[r²SCAN] BaAuInO4 (P4/nmm): magnetic moment per atom = 0.0 μ_B/atom
[r²SCAN] cobalt metastannate (#161): ΔE_f = -1.5 eV per atom
[r²SCAN] CoRu3As8 (#10): maximum on-site magnetic moment = 0.84 μ_B, saturation magnetization = 0.00 T, E(lowest non-FM order) − E(FM) = -18 meV per magnetic atom
[G0W0@r2SCAN] CsTaS4 (#9): minimum over k of E_c(k) − E_v(k) in r2SCAN-based G0W0 = 2.52 eV, lowest direct bandgap relative to the fundamental bandgap (one-shot GW from r2SCAN) = 0.00 eV
[r²SCAN] Nb5MoSb2 (P42/mcm): shear modulus G = 98 GPa, elastic modulus = 251 GPa
[r2SCAN+U] NiAl2GeO6 (R3): ΔE_f = -2.5 eV per atom
[r²SCAN] CoRuAs4 (P2/m): shear modulus G = 111 GPa, elastic modulus = 267 GPa
[r²SCAN] Co2Ni3B2 (#15): D_calc = 8.17 g cm⁻³, atomization energy per atom = 5.28 eV per atom, electronic DOS g(E_F) = 0.541 per eV per atom
[r²SCAN] Nb2Fe3Si (#194): magnetic moment per atom = 0.0 μ_B/atom
[r2SCAN+U] pyrochlore Mn2In2O7: D_calc = 6.50 g cm⁻³, E_compound − E_competing phases = -26 meV per atom
[HSE] ThVO4 (#36): computed E_g = 2.6 eV
[r2SCAN+U+rVV10] Ni2O(OH)2 (#166): magnetic moment per atom = 0.0 μ_B/atom
[r2SCAN+rVV10] AgSiTe2 (#2): D_calc = 5.67 g cm⁻³, E_compound − E_competing phases = 30 meV per atom, atomization energy per atom = 3.31 eV per atom
[r²SCAN] BaRuI6 (P-1): ΔE_f = -0.8 eV per atom
[r²SCAN] TiTc3O12 (#160): mean atomic volume = 14 Å3/atom
[HSE] Sr4BiSbTe (I212121): computed lowest direct bandgap = 1.82 eV
[r2SCAN+rVV10] Ag2TaSbO6 (P21/c): ΔE_f = -1.7 eV per atom
[r²SCAN] Ge13Si4 (Fd-3m), no spin: D_calc = 4.07 g cm⁻³, atomization energy per atom = 4.01 eV per atom
[r2SCAN+rVV10] FeSc2RuTe6 (#6): D_calc = 6.32 g cm⁻³, E_compound − E_competing phases = 143 meV per atom, atomization energy per atom = 4.23 eV per atom, electronic DOS g(E_F) = 0.32 per eV per atom
[r²SCAN] CrNi2Ga2 (#10): D_calc = 7.52 g cm⁻³, E_compound − E_competing phases = 43 meV per atom, atomization energy per atom = 3.97 eV per atom, electronic DOS g(E_F) = 0.38 per eV per atom
[AMSET (on r2SCAN's bands)] Ca2PbTe3 (#139): electron drift mobility in the PV cell = 159.7 cm²/(V s), hole mobility in the cell = 121.5 cm²/(V s)
[r²SCAN] YScFe2Si2 (#129): ΔE_f = -0.6 eV per atom
[GGA-PBEsol] Nb4V3Mn11(10-14) surface (#164): surface energy = 3.2 J/m^2
[r2SCAN+rVV10] SbB2O3F3 (#2): mean atomic volume = 12 Å3/atom